Simulation summary

## gas-phase reaction SiCl(CH3)3 + SiF(OSiH3)3 → SiF(CH3)3 + SiCl(OSiH3)3, second reactant: a molecular model of a fluoride; surface modeled: silica
ωB97M-V//ωB97X-D3(BJ) results
remark: not checked against measurements
Gibbs energy of reaction at 100 °C and 1 bar: 8.1 kJ/mol
Gibbs energy of reaction at 200 °C and 1 bar: 7.7 kJ/mol
Gibbs energy of reaction at 300 °C and 1 bar: 7.5 kJ/mol
Gibbs energy of reaction at 400 °C and 1 bar: 7.3 kJ/mol